At the G0W0 from HSE06 with spin-orbit coupling level, ScSbTe [Pnma] shows a signed inversion gap at the G0W0 level (negative when bands are inverted) of 0.74 eV and an energy margin of the class assignment at the G0W0 level of 0.74 eV.
According to G0W0 from HSE06 with spin-orbit coupling, Sb2SiTe4 [R-3m] has a signed inversion gap at the G0W0 level (negative when bands are inverted) of 0.22 eV and an energy margin of the class assignment at the G0W0 level of 0.22 eV.
According to G0W0 from HSE06 with spin-orbit coupling, Nb3Sb2Te5 [I-43m] has a signed inversion gap at the G0W0 level (negative when bands are inverted) of 1.43 eV and an energy margin of the class assignment at the G0W0 level of 1.43 eV.
According to G0W0 from HSE06 with spin-orbit coupling, Rb2In2As2O [C2/m] has a signed inversion gap at the G0W0 level (negative when bands are inverted) of 1.98 eV and an energy margin of the class assignment at the G0W0 level of 1.98 eV.